First-principles data

* tetragonal VBO4 (I-4): DFT-r2SCAN electron density of states mass 5.1 m_e, effective density of conduction states at 300 K 2.9e+20 per cm³, distance to the next conduction band 0.35 eV, hole mass 3.5 m_e, hole density of states mass 7.5 m_e, effective density of valence states at 300 K 5.2e+20 per cm³
* tetragonal K4TiS4 (P42/nmc): r²SCAN+rVV10 electron density of states mass 6.8 m_e, effective density of conduction states at 300 K 4.5e+20 per cm³, distance to the next conduction band 0.00 eV, hole mass 4.9 m_e, hole density of states mass 4.4 m_e, effective density of valence states at 300 K 2.3e+20 per cm³
* trigonal Zn3SnS2F6 (P-3m1): DFT-r2SCAN electron density of states mass 0.49 m_e, effective density of conduction states at 300 K 8.5e+18 per cm³, distance to the next conduction band 2.46 eV, hole mass 8.9 m_e, hole density of states mass 18 m_e, effective density of valence states at 300 K 1.9e+21 per cm³
* monoclinic KAgBiCl6 (C2): r²SCAN+rVV10 electron density of states mass 6.2 m_e, effective density of conduction states at 300 K 3.8e+20 per cm³, distance to the next conduction band of its spin 3.43 eV, hole mass 16 m_e, hole density of states mass 11 m_e, effective density of valence states at 300 K 9.1e+20 per cm³
* monoclinic Tl3PrY2Te6 (C2/m): r²SCAN+rVV10 electron density of states mass 2.4 m_e, effective density of conduction states at 300 K 9.5e+19 per cm³, distance to the next conduction band 0.06 eV, hole mass 0.22 m_e, hole density of states mass 0.22 m_e, effective density of valence states at 300 K 2.6e+18 per cm³
* cubic Cs2RbCmF6 (Fm-3m): DFT-r2SCAN electron density of states mass 0.30 m_e, effective density of conduction states at 300 K 4.2e+18 per cm³, distance to the next conduction band of its spin 1.49 eV, distance to the conduction bottom of the other spin 0.11 eV, hole mass 29 m_e, hole density of states mass 35 m_e
* monoclinic CeMo2SbO9 (C2/c): r²SCAN+U electron density of states mass 3.1 m_e, effective density of conduction states at 300 K 1.4e+20 per cm³, distance to the next conduction band of its spin 0.00 eV, distance to the conduction bottom of the other spin 0.05 eV, hole density of states mass 17 m_e, effective density of valence states at 300 K 1.7e+21 per cm³
* In3SbTe6 (P21/m): r²SCAN+rVV10 electron density of states mass 0.36 m_e, effective density of conduction states at 300 K 5.4e+18 per cm³, distance to the next conduction band 0.02 eV, hole mass 0.50 m_e, hole density of states mass 1.3 m_e, effective density of valence states at 300 K 3.6e+19 per cm³
* triclinic FeAl2Se3S (P1): DFT-r2SCAN electron density of states mass 6.3 m_e, effective density of conduction states at 300 K 4e+20 per cm³, distance to the next conduction band of its spin 0.26 eV, hole mass 9.1 m_e, hole density of states mass 11 m_e, effective density of valence states at 300 K 9.7e+20 per cm³
* rhombohedral GaAlAsP (R3m): DFT-r2SCAN electron density of states mass 0.70 m_e, effective density of conduction states at 300 K 1.5e+19 per cm³, distance to the next conduction band 0.14 eV, hole mass 0.46 m_e, hole density of states mass 1.3 m_e, effective density of valence states at 300 K 3.7e+19 per cm³
* AsI3 (R-3): r²SCAN+rVV10 electron density of states mass 3.7 m_e, effective density of conduction states at 300 K 1.8e+20 per cm³, distance to the next conduction band 0.01 eV, hole mass 1.9 m_e, hole density of states mass 5.6 m_e, effective density of valence states at 300 K 3.3e+20 per cm³
* orthorhombic Na2LiAgSe2 (Ibam): DFT-r2SCAN electron density of states mass 0.21 m_e, effective density of conduction states at 300 K 2.5e+18 per cm³, distance to the next conduction band 1.86 eV, hole mass 0.69 m_e, hole density of states mass 0.78 m_e, effective density of valence states at 300 K 1.7e+19 per cm³